Relaxed structures from a DFT study of these cases:
- an O vacancy with 2 N in place of 2 O beside it near the interface of amorphous Al2O3 on ZnO(11-20)
- an O vacancy near the interface of amorphous Al2O3 on ZnO(11-20)

They can include metastable forms and reference structures, such as a clean host or a free molecule. Learned potentials proposed many of the starting structures, and made any amorphous part.

A periodic cell (Al50N2O136Zn64, charge +3, net moment 1 μB), relaxed in r2SCAN:
252
Lattice="11.2082 0 0 0 10.4233 0 0 0 24.4161" pbc="T T T"
Zn 7.519 2.672 0.293
O 3.926 7.166 0.529
O 9.647 1.76 0.609
Zn 3.817 5.166 0.62
O 7.559 10.064 0.591
Zn 9.55 10.217 0.603
O 7.563 4.606 0.714
Zn 1.865 2.628 0.811
O 1.857 4.624 0.771
Zn 1.972 7.902 0.772
Zn 7.629 7.961 0.823
O 1.997 9.801 0.839
Zn 3.74 0.075 0.927
O 3.778 2.081 0.858
O 9.461 7.291 0.867
Zn 9.318 5.279 0.976
O 6.738 2.104 2.188
Zn 4.824 7.81 2.246
Zn 6.727 0.141 2.292
Zn 10.349 2.537 2.272
O 4.748 4.658 2.287
Zn 6.646 5.211 2.278
O 4.882 9.8 2.33
O 1.036 1.972 2.408
Zn 4.881 2.689 2.394
O 10.404 4.534 2.405
O 1.116 7.191 2.448
O 6.688 7.196 2.362
O 10.382 9.786 2.351
Zn 1.03 10.41 2.368
Zn 1.038 5.239 2.48
Zn 10.476 7.832 2.46
O 9.477 1.977 3.946
Zn 7.626 2.647 3.861
O 7.588 4.62 3.939
O 3.918 7.215 3.906
O 7.616 9.8 3.878
Zn 3.914 10.416 3.946
Zn 9.481 0 3.964
O 3.921 1.977 3.954
Zn 2.041 2.582 3.988
O 2.039 4.562 4.012
Zn 3.885 5.239 3.956
Zn 9.469 5.192 4.026
O 9.49 7.172 4.04
Zn 2.05 7.845 4.033
Zn 7.626 7.816 3.978
O 2.042 9.815 3.985
Zn 6.719 0.004 5.512
O 6.728 1.984 5.515
Zn 10.45 2.585 5.544
Zn 4.848 7.81 5.541
O 4.86 9.785 5.545
O 1.109 1.965 5.615
Zn 4.857 2.608 5.565
O 4.836 4.587 5.559
O 10.442 4.565 5.619
Zn 1.103 5.192 5.625
Zn 6.703 5.214 5.582
O 1.106 7.171 5.634
O 6.715 7.19 5.62
Zn 10.442 7.795 5.649
O 10.445 9.773 5.563
Zn 1.098 10.411 5.593
Zn 7.684 2.593 7.121
O 7.676 9.773 7.103
Zn 3.917 10.406 7.144
O 9.547 1.95 7.191
O 3.938 1.961 7.187
Zn 2.066 2.578 7.217
O 2.058 4.555 7.228
O 7.657 4.571 7.193
Zn 3.92 5.195 7.188
Zn 9.528 5.184 7.245
O 3.921 7.173 7.173
Zn 2.043 7.788 7.245
Zn 7.658 7.802 7.235
O 2.059 9.765 7.191
Zn 9.54 10.391 7.193
O 9.52 7.162 7.293
O 4.892 9.776 8.743
Zn 6.75 10.412 8.693
O 6.789 1.967 8.784
Zn 4.919 2.59 8.764
Zn 10.504 2.578 8.777
O 4.896 4.565 8.794
Zn 1.132 5.151 8.846
Zn 6.753 5.213 8.81
Zn 4.895 7.803 8.751
O 10.492 9.726 8.796
Zn 1.131 10.392 8.799
O 1.164 1.95 8.879
O 10.459 4.555 8.879
O 1.097 7.131 8.873
O 6.766 7.186 8.923
Zn 10.44 7.752 8.919
O 7.749 9.72 10.239
Zn 3.929 0.001 10.312
Zn 7.751 2.666 10.327
O 3.92 7.121 10.34
O 9.587 1.92 10.418
O 4.04 1.974 10.419
Zn 3.973 5.138 10.407
Zn 2.063 7.759 10.429
O 2.099 9.723 10.374
Zn 9.596 10.354 10.408
Zn 2.165 2.557 10.464
O 2.1 4.54 10.451
O 7.677 4.635 10.458
Zn 9.588 5.116 10.546
Zn 7.705 7.778 10.551
O 9.581 7.12 10.675
Zn 6.843 0.044 11.76
Zn 10.732 2.287 11.933
Zn 4.758 7.757 11.922
O 4.994 9.789 11.879
O 6.839 1.995 12.013
Zn 4.9 2.571 12.092
O 10.626 4.306 12.072
O 4.947 4.589 12.094
Zn 1.253 5.097 12.14
O 10.566 9.8 12.052
Zn 1.297 10.258 12.098
O 1.405 1.793 12.17
Zn 6.843 5.241 12.195
O 1.244 7.154 12.243
Zn 10.527 7.795 12.228
O 6.627 7.267 12.361
O 7.959 9.553 13.093
N 8.181 4.318 13.222
O 2.744 9.396 13.201
O 9.345 1.517 13.434
Al 7.82 2.48 13.434
O 2.493 4.151 13.369
O 3.779 6.794 13.414
O 3.839 1.577 13.454
Al 4.245 10.286 13.462
Al 4.018 5.031 13.595
Al 2.313 7.759 13.579
Al 9.601 9.988 13.67
Al 2.232 2.385 13.791
Al 9.993 4.425 13.767
Al 6.896 8.336 13.78
N 9.952 8.089 14.196
O 0.517 2.87 14.341
O 0.16 5.449 14.361
O 5.711 9.664 14.389
O 11.078 0.14 14.602
O 6.821 1.922 14.792
O 4.921 4.175 14.837
Al 10.424 1.827 14.906
Al 11.146 6.984 15.125
O 1.319 8.088 15.059
O 9.464 3.51 15.193
O 7.44 7.496 15.27
Al 6.862 0.228 15.392
Al 1.28 4.299 15.368
O 8.602 10.094 15.55
O 2.416 0.341 15.713
O 2.711 5.498 15.699
Al 0.996 9.807 15.74
O 2.491 2.942 15.752
Al 6.173 3.193 15.934
Al 8.958 8.05 16.087
Al 3.789 4.097 16.247
O 6.881 4.859 16.215
O 4.947 7.67 16.314
Al 6.326 6.532 16.41
O 10.226 6.802 16.571
O 10.148 1.675 16.655
Al 3.167 1.45 16.88
O 4.656 2.61 16.875
Al 9.929 3.432 16.913
O 0.27 4.365 16.864
O 6.31 0.081 17.028
Al 3.419 6.68 16.994
Al 9.429 0.09 17.188
O 11.072 9.631 17.197
O 7.295 2.738 17.325
O 4.522 5.304 17.455
O 1.685 6.794 17.715
O 8.681 8.773 17.687
Al 4.995 9.063 17.658
O 3.911 0.011 17.859
Al 7.4 4.604 17.916
Al 0.104 5.92 17.989
O 7.14 6.557 18.009
Al 6.981 1.266 18.231
O 9.165 4.437 18.181
O 2.137 1.584 18.436
O 3.867 7.816 18.416
O 8.624 0.727 18.656
O 2.759 4.133 18.885
Al 7.575 8.052 18.874
Al 11.102 8.989 18.889
Al 1.303 3.038 19.126
Al 4.482 4.488 19.061
O 10.642 7.28 19.136
O 6.132 9.095 19.128
Al 2.814 0.126 19.219
O 6.241 4.146 19.222
Al 2.337 7.618 19.151
O 10.819 2.389 19.313
O 1.626 9.218 19.305
O 0.361 4.744 19.398
Al 9.95 3.958 19.78
O 6.254 1.476 19.912
Al 9.663 1.26 20.106
O 10.382 9.951 20.191
O 8.63 2.777 20.351
Al 5.716 10.247 20.448
Al 6.947 3.133 20.531
O 2.15 6.627 20.502
O 8.127 7.707 20.504
Al 2.301 4.796 20.696
Al 9.773 6.951 20.678
O 3.909 10.291 20.661
O 4.169 4.725 20.801
O 1.717 3.032 20.891
O 9.471 5.221 20.953
O 6.862 4.392 21.811
O 11.016 7.648 21.781
O 6.635 9.648 21.836
O 1.371 0.158 22.038
O 10.136 1.183 21.98
Al 10.871 9.921 21.968
Al 5.265 5.084 22.119
Al 7.085 7.782 22.124
Al 1.631 1.963 22.231
O 5.441 6.844 22.154
Al 1.585 7.086 22.162
Al 3.127 10.106 22.343
O 1.807 5.263 22.387
Al 8.618 4.946 22.536
O 2.911 8.266 22.553
O 3.288 1.577 22.732
O 8.472 6.798 22.804
O 8.722 3.273 23.135
Al 10.107 2.265 23.39
Al 4.562 7.92 23.416
O 0.657 2.772 23.523
O 4.62 4.172 23.52
O 10.157 9.233 23.462
O 6.118 1.573 23.646
O 10.268 5.282 23.628
Al 10.209 7.376 23.573
O 4.504 9.809 23.576
Al 6.35 10.162 23.603
Al 4.546 2.395 23.677
Al 0.819 5.057 23.79
O 6.378 8.25 23.82
O 0.841 6.972 23.933

A periodic cell (Al50N2O136Zn64, charge +3, net moment 1 μB), relaxed in r2SCAN:
252
Lattice="11.2082 0 0 0 10.4233 0 0 0 24.4161" pbc="T T T"
O 7.707 4.717 0.209
Zn 7.59 2.555 0.258
O 3.941 7.183 0.525
O 7.608 10.108 0.492
Zn 9.581 0.024 0.586
O 9.709 1.997 0.553
Zn 3.891 5.178 0.593
Zn 7.678 8.024 0.73
O 3.862 2.049 0.772
Zn 1.972 2.614 0.796
O 1.974 4.647 0.828
O 9.518 7.308 0.764
Zn 1.976 7.871 0.753
Zn 3.758 0.049 0.876
Zn 9.46 5.296 0.905
O 2.017 9.769 0.87
O 6.825 2.159 2.099
Zn 6.77 5.238 2.056
Zn 6.766 0.166 2.233
O 4.886 4.67 2.213
Zn 4.884 7.835 2.231
Zn 10.432 2.628 2.295
Zn 4.933 2.692 2.331
O 6.765 7.216 2.254
O 4.926 9.834 2.302
O 10.383 9.864 2.3
Zn 1.064 0.014 2.381
O 1.095 2.004 2.39
O 10.437 4.62 2.421
Zn 10.49 7.898 2.417
Zn 1.094 5.285 2.491
O 1.126 7.239 2.452
Zn 7.675 2.689 3.825
O 7.633 4.67 3.785
O 7.631 9.855 3.848
Zn 3.959 0.019 3.944
O 3.984 2.012 3.904
O 9.527 2.028 3.929
Zn 3.98 5.261 3.897
O 3.973 7.246 3.886
Zn 7.645 7.86 3.917
Zn 9.508 0.046 3.96
Zn 2.099 2.623 3.977
O 2.115 4.606 4.004
Zn 9.502 5.269 4.039
O 9.524 7.249 4.005
Zn 2.099 7.879 4.028
O 2.077 9.855 3.995
Zn 6.744 0.04 5.514
O 6.77 2.029 5.465
Zn 4.892 2.641 5.549
O 4.887 4.625 5.533
Zn 6.759 5.245 5.49
Zn 1.128 0.031 5.613
O 1.143 2.012 5.583
Zn 10.481 2.637 5.554
O 10.473 4.624 5.621
Zn 1.15 5.24 5.612
O 1.145 7.222 5.63
O 6.755 7.228 5.561
Zn 4.878 7.843 5.556
Zn 10.475 7.844 5.643
O 4.876 9.827 5.573
O 10.46 9.83 5.566
Zn 7.697 2.634 7.105
O 7.677 4.621 7.141
O 7.665 9.819 7.138
Zn 3.942 0.013 7.209
Zn 9.543 0.014 7.211
O 3.971 2 7.166
O 9.563 2.001 7.186
Zn 2.096 2.623 7.197
O 2.096 4.605 7.215
Zn 3.969 5.233 7.18
O 3.961 7.219 7.197
Zn 7.681 7.834 7.2
O 2.071 9.815 7.22
Zn 9.556 5.233 7.271
O 9.556 7.216 7.285
Zn 2.076 7.835 7.262
O 6.787 1.993 8.747
Zn 6.733 0.006 8.761
O 1.17 1.984 8.815
Zn 4.913 2.618 8.785
Zn 10.515 2.618 8.8
O 4.907 4.605 8.813
Zn 1.148 5.22 8.828
Zn 6.777 5.237 8.795
Zn 4.889 7.84 8.83
O 10.458 9.789 8.833
Zn 1.126 10.42 8.849
O 10.477 4.602 8.91
O 1.141 7.199 8.89
O 6.776 7.221 8.869
Zn 10.47 7.805 8.95
O 4.857 9.823 8.858
Zn 7.746 2.664 10.305
O 4.018 1.989 10.416
O 9.599 2 10.439
Zn 2.143 2.623 10.406
O 2.087 4.615 10.433
O 7.711 4.639 10.438
Zn 3.974 5.212 10.431
O 7.673 9.778 10.379
Zn 3.872 0 10.486
Zn 9.549 0.004 10.458
O 3.975 7.202 10.467
Zn 2.075 7.79 10.511
Zn 7.745 7.795 10.478
O 2.025 9.755 10.456
Zn 9.616 5.155 10.609
O 9.607 7.145 10.646
Zn 6.694 0.032 11.9
O 1.324 1.855 12.025
O 6.804 2.049 11.982
Zn 10.64 2.404 12.076
Zn 4.85 2.591 12.093
O 4.992 4.634 12.112
Zn 4.851 7.825 12.114
O 10.368 9.781 12.105
Zn 1.191 5.148 12.156
Zn 6.907 5.212 12.172
O 4.865 9.829 12.152
Zn 1.104 10.301 12.173
O 10.536 4.458 12.316
O 1.162 7.169 12.274
O 6.799 7.246 12.264
Zn 10.437 7.724 12.384
O 2.508 4.174 13.189
O 2.536 9.465 13.297
O 9.291 1.599 13.397
Al 7.795 2.559 13.383
N 8.182 4.407 13.421
O 3.687 6.862 13.436
O 3.723 1.666 13.45
Al 3.951 5.105 13.52
O 7.481 9.721 13.543
Al 2.148 2.485 13.604
Al 2.18 7.795 13.632
Al 7.635 7.891 13.706
Al 4.014 10.363 13.737
Al 9.484 9.898 13.782
Al 9.963 4.613 14.084
N 9.457 7.991 14.07
O 0.503 2.487 14.307
O 11.044 10.397 14.584
O 6.733 2.097 14.716
O 0.362 5.226 14.76
O 4.706 4.446 14.937
Al 10.258 1.615 14.995
O 5.184 10.078 15.032
Al 6.884 0.311 15.141
O 7.429 7.013 15.234
O 1.316 8.014 15.196
O 8.707 0.158 15.427
O 9.813 3.457 15.477
Al 0.71 3.66 15.63
Al 5.859 3.306 15.692
O 2.324 0.302 15.79
O 2.394 3.025 15.77
Al 0.902 9.696 15.792
Al 9.067 7.503 15.904
O 2.668 5.873 15.989
Al 0.878 6.484 16.026
O 6.911 4.58 16.302
O 5.25 7.764 16.362
Al 3.495 4.269 16.48
Al 6.336 6.297 16.463
O 10.28 6.445 16.576
O 10.369 1.426 16.766
Al 3.148 1.518 16.827
O 4.62 2.703 16.816
O 6.604 0.345 16.926
Al 3.802 6.912 16.909
Al 5.301 9.479 17.074
Al 9.42 10.292 17.084
O 0.367 3.835 17.34
O 8.556 8.609 17.27
O 11.028 9.42 17.273
Al 9.877 3.015 17.4
O 4.735 5.467 17.426
O 4.013 0.092 17.692
O 8.047 2.748 17.683
O 1.129 6.721 17.826
Al 7.57 4.528 17.969
O 7.268 6.383 17.993
O 3.545 7.951 18.218
Al 7.276 1.274 18.251
O 2.87 4.077 18.349
Al 10.8 5.896 18.299
O 2.127 1.494 18.384
O 9.354 4.664 18.439
O 8.771 0.437 18.712
Al 7.579 7.983 18.693
Al 1.297 3.063 18.832
O 6.162 9.106 18.825
Al 4.518 4.473 18.934
Al 2.121 7.54 19.013
Al 10.999 8.976 19.03
Al 2.844 10.379 19.027
O 6.247 4.026 19.147
O 10.701 2.457 19.234
O 10.25 7.348 19.31
O 1.532 9.182 19.329
O 0.376 4.824 19.699
O 6.335 1.406 19.82
Al 9.968 3.968 20.034
Al 9.703 1.246 20.122
Al 5.727 10.154 20.217
O 7.898 7.652 20.441
O 10.42 10.008 20.384
O 8.607 2.707 20.462
Al 6.894 3.05 20.498
O 2.099 6.675 20.467
O 3.935 10.175 20.494
O 4.016 4.752 20.61
O 1.802 3.044 20.659
Al 2.077 4.859 20.652
Al 9.504 6.921 20.933
O 9.33 5.143 21.19
O 6.555 9.627 21.715
O 6.685 4.341 21.754
O 10.957 7.539 21.846
O 1.507 0.228 21.995
O 10.389 1.515 21.986
Al 5.077 5.077 21.982
Al 6.98 7.798 22.033
Al 1.817 2.026 22.066
O 5.363 6.817 22.138
Al 1.54 7.095 22.127
Al 10.996 10.248 22.059
Al 3.216 10.102 22.197
O 1.842 5.29 22.382
O 3.485 1.595 22.498
O 2.864 8.266 22.565
Al 8.251 4.891 22.683
O 8.52 6.875 22.728
O 8.57 3.099 22.964
Al 10.325 2.701 23.407
O 4.548 4.176 23.433
Al 4.526 7.921 23.395
O 0.995 2.744 23.487
O 10.299 9.441 23.476
O 4.505 9.807 23.515
Al 6.348 10.17 23.492
O 6.165 1.569 23.576
Al 4.601 2.395 23.584
Al 10.287 7.641 23.556
O 6.379 8.266 23.747
O 10.451 4.55 23.776
Al 0.948 4.991 23.83
O 0.752 6.885 23.971

A periodic cell (Al50N2O136Zn64, charge +3, net moment 1 μB), relaxed in r2SCAN:
252
Lattice="11.2082 0 0 0 10.4233 0 0 0 24.4161" pbc="T T T"
Zn 7.543 2.536 0.325
O 3.932 7.153 0.53
O 9.636 1.74 0.604
Zn 3.835 5.153 0.614
O 7.564 10.048 0.595
Zn 9.557 10.189 0.583
Zn 1.884 2.614 0.816
O 1.886 4.607 0.772
Zn 1.981 7.887 0.757
Zn 7.65 7.93 0.818
Zn 3.751 0.062 0.924
O 3.793 2.065 0.859
O 7.627 4.448 0.905
Zn 9.356 5.221 0.935
O 9.471 7.243 0.857
O 2.008 9.782 0.855
O 6.722 2.058 2.227
Zn 4.823 7.807 2.249
Zn 6.725 0.1 2.308
Zn 10.356 2.524 2.265
O 4.751 4.65 2.292
Zn 6.627 5.233 2.323
O 4.873 9.794 2.344
O 10.384 9.772 2.335
O 1.04 1.958 2.403
Zn 4.881 2.68 2.406
O 10.43 4.52 2.389
O 1.133 7.188 2.44
O 6.689 7.199 2.363
Zn 10.485 7.814 2.433
Zn 1.031 10.399 2.373
Zn 1.058 5.237 2.469
O 9.48 1.975 3.932
Zn 7.621 2.622 3.872
O 7.602 4.607 3.929
O 3.929 7.219 3.917
O 7.619 9.801 3.908
Zn 9.484 10.422 3.948
O 3.917 1.979 3.964
Zn 2.041 2.584 3.983
O 2.045 4.562 4.002
Zn 3.886 5.244 3.96
Zn 9.485 5.186 4
O 9.498 7.163 4.009
Zn 2.064 7.849 4.022
Zn 7.638 7.821 3.974
O 2.047 9.818 3.983
Zn 3.921 10.419 3.967
Zn 6.72 0.008 5.544
O 6.723 1.989 5.522
Zn 10.451 2.591 5.528
O 10.45 9.782 5.547
O 1.109 1.972 5.604
Zn 4.854 2.615 5.575
O 4.846 4.596 5.556
O 10.453 4.571 5.586
Zn 1.11 5.203 5.611
Zn 6.708 5.221 5.572
O 1.123 7.182 5.621
O 6.723 7.194 5.604
Zn 4.857 7.82 5.556
Zn 10.458 7.804 5.604
O 4.857 9.797 5.574
Zn 1.102 10.422 5.59
Zn 7.676 2.593 7.134
O 3.936 1.976 7.19
O 9.539 1.96 7.16
Zn 2.067 2.596 7.206
O 2.072 4.572 7.2
O 7.668 4.575 7.163
Zn 3.93 5.214 7.192
Zn 9.536 5.199 7.211
O 3.945 7.194 7.197
O 9.538 7.174 7.233
Zn 2.071 7.81 7.226
Zn 7.677 7.816 7.209
O 2.065 9.786 7.18
O 7.664 9.791 7.152
Zn 3.927 10.421 7.188
Zn 9.533 10.406 7.17
Zn 10.499 2.597 8.744
O 6.765 1.967 8.771
Zn 4.901 2.611 8.781
O 4.891 4.59 8.798
O 10.485 4.569 8.817
Zn 1.151 5.182 8.822
Zn 6.749 5.22 8.776
Zn 4.9 7.825 8.799
Zn 10.497 7.77 8.838
O 10.479 9.749 8.773
O 4.877 9.8 8.799
Zn 1.124 10.415 8.787
Zn 6.744 10.412 8.77
O 1.156 1.972 8.851
O 1.163 7.163 8.862
O 6.772 7.194 8.865
O 9.537 1.934 10.346
Zn 7.696 2.649 10.342
Zn 3.931 0.009 10.404
O 4.035 1.989 10.422
Zn 2.166 2.591 10.435
O 2.139 4.576 10.403
O 7.67 4.622 10.401
Zn 4.001 5.22 10.428
Zn 2.161 7.796 10.422
O 7.678 9.732 10.38
O 2.088 9.761 10.351
Zn 9.532 10.378 10.361
Zn 9.576 5.119 10.478
O 9.598 7.117 10.501
O 4.043 7.201 10.46
Zn 7.728 7.759 10.47
Zn 6.742 0.004 11.938
Zn 10.661 2.299 11.865
O 6.809 1.997 12.024
O 10.626 4.323 11.973
O 4.901 9.826 12.031
O 10.481 9.845 12.003
Zn 1.209 10.308 12.047
O 1.329 1.853 12.101
Zn 4.881 2.605 12.112
O 4.933 4.637 12.108
Zn 1.226 5.156 12.053
Zn 6.845 5.186 12.146
Zn 4.924 7.824 12.123
Zn 10.53 7.799 12.064
O 1.245 7.18 12.153
O 6.878 7.233 12.322
N 8.21 4.293 13.157
O 2.577 9.457 13.169
O 2.429 4.26 13.345
O 9.334 1.493 13.411
O 3.694 1.687 13.379
Al 7.819 2.472 13.441
O 3.756 6.858 13.414
Al 2.254 7.792 13.534
O 7.699 9.722 13.508
Al 3.986 5.094 13.618
Al 4.007 10.396 13.597
Al 2.139 2.5 13.704
Al 10.034 4.402 13.695
Al 7.817 7.904 13.695
Al 9.619 9.952 13.684
N 9.666 7.973 13.849
O 0.423 2.978 14.239
O 0.112 5.528 14.276
O 11.086 0.171 14.581
O 5.303 9.943 14.642
O 6.883 1.865 14.803
O 4.902 4.146 14.792
Al 10.415 1.851 14.856
Al 10.921 7.11 14.89
O 1.199 8.097 14.971
O 9.405 3.528 15.129
Al 6.89 0.051 15.213
Al 1.275 4.425 15.272
O 7.46 7.474 15.393
O 2.752 5.527 15.637
O 2.45 0.296 15.666
O 2.409 2.975 15.679
Al 0.998 9.788 15.697
O 8.734 9.948 15.694
Al 6.153 3.12 15.899
Al 3.762 4.074 16.194
O 6.842 4.813 16.205
O 4.944 7.626 16.313
Al 8.876 8.1 16.321
Al 6.317 6.497 16.414
O 10.226 6.94 16.477
O 10.194 1.75 16.618
O 0.232 4.477 16.744
Al 3.171 1.415 16.84
O 4.606 2.578 16.809
Al 9.932 3.511 16.813
Al 3.444 6.682 16.974
O 6.41 10.373 16.964
Al 9.536 0.172 17.202
O 11.133 9.691 17.218
O 7.226 2.689 17.326
O 4.493 5.264 17.441
Al 5.031 9.056 17.592
O 1.728 6.79 17.687
O 3.954 0.012 17.838
Al 7.371 4.529 17.886
Al 0.151 5.943 17.91
O 8.776 8.755 17.936
O 7.138 6.53 18.02
O 9.136 4.383 18.139
Al 6.998 1.176 18.174
O 2.145 1.558 18.407
O 3.881 7.83 18.412
O 8.669 0.768 18.634
O 2.761 4.1 18.909
Al 7.548 8 18.946
Al 11.076 8.984 18.878
Al 4.479 4.465 19.043
Al 1.315 3.002 19.135
O 10.701 7.247 19.109
Al 2.348 7.608 19.136
O 6.13 9.07 19.131
Al 2.829 0.091 19.181
O 6.227 4.116 19.213
O 0.347 4.701 19.289
O 1.621 9.202 19.312
O 10.848 2.34 19.364
Al 9.958 3.921 19.719
O 6.276 1.424 19.88
Al 9.664 1.242 20.123
O 10.379 9.926 20.221
O 8.639 2.763 20.358
Al 5.714 10.216 20.438
Al 6.944 3.081 20.486
O 2.149 6.596 20.482
Al 9.817 6.912 20.623
O 8.139 7.638 20.557
Al 2.341 4.772 20.696
O 3.905 10.279 20.652
O 4.19 4.705 20.795
O 1.719 3.028 20.905
O 9.5 5.192 20.908
O 6.871 4.346 21.779
O 11.013 7.566 21.782
O 6.627 9.608 21.836
O 10.119 1.17 22.01
Al 10.867 9.924 21.982
O 1.369 0.15 22.07
Al 5.283 5.053 22.108
Al 1.598 7.058 22.145
Al 7.093 7.734 22.146
Al 1.643 1.953 22.239
O 5.448 6.81 22.17
Al 3.132 10.089 22.328
Al 8.614 4.907 22.448
O 1.86 5.245 22.392
O 2.917 8.247 22.54
O 3.303 1.564 22.732
O 8.43 6.704 22.859
O 8.733 3.302 23.169
Al 10.112 2.278 23.392
Al 4.562 7.898 23.411
O 0.668 2.767 23.533
O 4.659 4.151 23.527
O 10.156 9.183 23.451
O 6.129 1.537 23.649
O 10.31 5.258 23.616
Al 10.221 7.316 23.556
O 4.503 9.786 23.576
Al 6.352 10.127 23.598
Al 4.564 2.375 23.679
Al 0.858 5.03 23.783
O 6.381 8.228 23.833
O 0.865 6.949 23.929
